vdW-DF-C09 run on zinc chromium sulfide ZnCr2S4 [#141], In on the Zn site (In_Zn), site fraction 1/4 (remark: doubtful: the moment doesn't fit the electron count, so bands are partly filled on this k-mesh) finished: net spin magnetisation per cell = 23.11 μB, highest spin moment of any atom = 2.962 μB
vdW-DF-cx run on lanthanum yttrium oxide La5YO9 [#8], neutral interstitial Li (Li_i), simulation box of 30 atoms (remark: doubtful: the run may have ended in a false, metastable or unconverged electronic or spin state) finished: net spin magnetisation per cell = 0.000 μB, highest spin moment of any atom = 0.000 μB
PBEsol run on β-Si3N4 [P63/m], C substituting for N (site 1 of 2), 1 in 16 finished: net spin magnetisation per cell = 1 μB, highest spin moment of any atom = 0.356 μB
r²SCAN run on gallium scandium nitride GaSc5N6 [#187], neutral vacancy on the Sc sublattice (V_Sc) (site 2 of 3), simulation box of 36 atoms (remark: doubtful: the moment doesn't fit the electron count, so bands are partly filled on this k-mesh) finished: net spin magnetisation per cell = 2.559 μB, highest spin moment of any atom = 0.392 μB
LDA run on zinc-blende SnC, neutral vacancy on the Sn sublattice (V_Sn), simulation box of 32 atoms finished: net spin magnetisation per cell = 2 μB, highest spin moment of any atom = 0.216 μB
PBEsol run on indium gallium arsenide InGa3As4 [#215], neutral vacancy on the In sublattice (V_In), simulation box of 32 atoms (remark: doubtful) finished: net spin magnetisation per cell = 0.962 μB, highest spin moment of any atom = 0.065 μB
PBEsol run on indium gallium phosphide InGa4P5 [#8], neutral vacancy on the P sublattice (V_P) (site 3 of 5), simulation box of 30 atoms (remark: doubtful) finished: net spin magnetisation per cell = 0.112 μB, highest spin moment of any atom = 0.015 μB
r²SCAN run on alpha-quartz BeF2 [P3121], S substituting for F, 1 in 18 finished: net spin magnetisation per cell = 1 μB, highest spin moment of any atom = 0.557 μB
LDA run on Li2Be2GeS [#99], neutral vacancy on the Ge sublattice (V_Ge), simulation box of 24 atoms (remark: doubtful: the moment doesn't fit the electron count, so bands are partly filled on this k-mesh) finished: net spin magnetisation per cell = 0.889 μB, highest spin moment of any atom = 0.116 μB
r²SCAN run on SnGeSi2O8 [#65], neutral vacancy on the Si sublattice (V_Si), simulation box of 24 atoms finished: net spin magnetisation per cell = 4 μB, highest spin moment of any atom = 0.424 μB
PBE run on Rb2Cs2PCl [#166], Se on the Cl site (Se_Cl), site fraction 1/4 (remark: doubtful) finished: net spin magnetisation per cell = 1 μB
PBE run on gallium aluminum phosphide GaAlP2 [#160], neutral vacancy on the Ga sublattice (V_Ga), simulation box of 28 atoms (remark: doubtful: the moment doesn't fit the electron count, so bands are partly filled on this k-mesh) finished: net spin magnetisation per cell = 1.671 μB, highest spin moment of any atom = 0.211 μB
PBE run on HfZr4O10 [I4/m], neutral O vacancy (next to 4 Zr), 45-atom cell (remark: doubtful) finished: net spin magnetisation per cell = 1.997 μB
PBEsol run on NbSe2Br2, Ti on the Nb site (Ti_Nb) in a sheet, site fraction 1/6 finished: net spin magnetisation per cell = 1 μB, highest spin moment of any atom = 0.349 μB
r²SCAN run on Si5P6O25 [R-3], neutral Si vacancy (site 3 of 3), 36-atom cell finished: net spin magnetisation per cell = 4 μB, highest spin moment of any atom = 0.664 μB
LDA run on PbSi4C5 [#82], neutral vacancy on the Si sublattice (V_Si), simulation box of 30 atoms finished: net spin magnetisation per cell = 2 μB, highest spin moment of any atom = 0.633 μB
PBE run on B4NP3 [Pmm2], neutral B interstitial, 32-atom cell (remark: doubtful) finished: net spin magnetisation per cell = 0.982 μB
PBE+D3 run on Al2Se2ClBr [#25], Te on the Br site (Te_Br), 1 in every 4, with -1.2% equibiaxial strain parallel to (001) in the ordered crystal's frame (remark: doubtful: the moment doesn't fit the electron count, so bands are partly filled on this k-mesh) finished: net spin magnetisation per cell = 0.778 μB, highest spin moment of any atom = 0.617 μB
PBEsol+D3(BJ) run on In2SeS [#187], Sb on the Se site (Sb_Se), 12.5% Sb substitution (remark: doubtful) finished: net spin magnetisation per cell = 0.367 μB, highest spin moment of any atom = 0.085 μB
PBE0 run on phenacite-type Ge3N4, neutral vacancy on the N sublattice (V_N) (site 1 of 2), simulation box of 28 atoms (remark: doubtful) finished: net spin magnetisation per cell = 0.250 μB, highest spin moment of any atom = 0.036 μB
PBEsol run on Sc3In3GaN7 [Cm], neutral N vacancy (site 2 of 7), 42-atom cell (remark: doubtful) finished: net spin magnetisation per cell = 0.001 μB, highest spin moment of any atom = 0.000 μB
PBEsol run on GeSi2C3 [#156], Al on the Si site (Al_Si) (site 3 of 4), 25% Al substitution (remark: doubtful) finished: net spin magnetisation per cell = 0.186 μB, highest spin moment of any atom = 0.118 μB
MS2 run on Ga5PAs4 [#8], neutral vacancy on the As sublattice (V_As) (site 1 of 4), simulation box of 30 atoms (remark: doubtful) finished: net spin magnetisation per cell = 0.332 μB, highest spin moment of any atom = 0.032 μB
PBEsol+D3(BJ) run on zinc tin phosphide ZnSnP2 [#115], neutral vacancy on the Sn sublattice (V_Sn), simulation box of 32 atoms (remark: doubtful: the moment doesn't fit the electron count, so bands are partly filled on this k-mesh) finished: net spin magnetisation per cell = 0.601 μB, highest spin moment of any atom = 0.105 μB
PBEsol run on scandium aluminum nitride Sc3AlN4 [#221], neutral vacancy on the Sc sublattice (V_Sc), simulation box of 32 atoms (remark: doubtful: the moment doesn't fit the electron count, so bands are partly filled on this k-mesh) finished: net spin magnetisation per cell = 0.890 μB, highest spin moment of any atom = 0.099 μB
PBE run on zinc-blende AlP [#216], neutral vacancy on the Al sublattice (V_Al), simulation box of 54 atoms (remark: doubtful: the moment doesn't fit the electron count, so bands are partly filled on this k-mesh) finished: net spin magnetisation per cell = 1.25 μB, highest spin moment of any atom = 0.131 μB
PBEsol run on cobalt iron silicide Co2FeSi [#225], Ge on the Si site (Ge_Si), 25% Ge substitution finished: net spin magnetisation per cell = 20.47 μB, highest spin moment of any atom = 2.663 μB
PBE run on barium strontium oxide Ba5SrO6 [#12], neutral vacancy on the Ba sublattice (V_Ba) (site 1 of 3), simulation box of 24 atoms finished: net spin magnetisation per cell = 2 μB, highest spin moment of any atom = 0.244 μB
LDA run on GeSi11 [#25], neutral vacancy on the Si sublattice (V_Si) (site 3 of 7), simulation box of 24 atoms (remark: doubtful) finished: net spin magnetisation per cell = 0.000 μB
r²SCAN run on rhombohedral KNbO3, Ti on the Nb site (Ti_Nb), site fraction 1/7 finished: net spin magnetisation per cell = 0.999 μB, highest spin moment of any atom = 0.085 μB
mBJ run on Li2BiAsO6 [#146], neutral Bi self-interstitial (Bi_i), simulation box of 40 atoms finished: net spin magnetisation per cell = 1 μB, highest spin moment of any atom = 0.245 μB
PBEsol run on Ba2Zr6BCl17 [#87], Se on the Cl site (Se_Cl) (site 4 of 4), site fraction 1/17 (remark: doubtful) finished: net spin magnetisation per cell = 1 μB, highest spin moment of any atom = 0.195 μB